| formula | case | functional | remark | isotropic ¹⁷O hyperfine coupling a [MHz] | axial ¹⁷O hyperfine coupling b (A∥ = a + 2b) [MHz] |
|---|---|---|---|---|---|
| low quartz (silica) | V<sub>O</sub>–Sn<sub>Si</sub> complex, charge +1, spin 1/2, about C1 symmetry, nucleus: O with 1 Si at 1.60 Å and 1 Sn at 1.93 Å, 1.93 Å from the atom with the most spin | r2SCAN on HSE06 geometries | this charge is never the stable one; in a test radical the isotropic part was over 25% off the all-electron value | -63.9 | -12.0 |